DFT results

1. Ag2CeYSe4 in C2/m: HSE max. atomic spin moment m_s 0.992 μ_B
2. LiAsBr4 in R-3m: PET-MAD-S 1.6+D3(BJ) (machine-learned potential) (remark: without LO-TO splitting) highest optical phonon frequency at Γ 266 cm⁻¹
3. Cd7Ge in P4/mmm: SCAN (remark: doubtful: it includes the strain energy of another functional's geometry) formation energy 0.09 eV per atom
4. ZrSn2S6, sheet: HSE03 electron affinity χ 5.59 eV